{"formula": "BaSr3Pd(100) surface", "sg": "I4mm, no. 107", "case": "9.1 Å film", "xc": "r²SCAN+SOC", "work function [eV]": 2.5}
{"formula": "CrRu2Sn", "sg": "R-3m, no. 166", "case": "substitutional vanadium on the Cr site, 1 in 8", "xc": "optB88-vdW", "spin polarisation near the Fermi level [%]": 10.54, "net spin moment of the cell [μB]": 2.287, "largest spin moment on one atom [μB]": 2.572}
{"formula": "Y4N3", "sg": "R-3m, no. 166", "xc": "DFT (LDA)", "theoretical band gap [eV]": 0.0}
{"formula": "MgBi2Te4", "sg": "R-3m, no. 166", "case": "nanosheet, 1 layer", "xc": "rVV10", "cleavage energy [J/m2]": 0.4}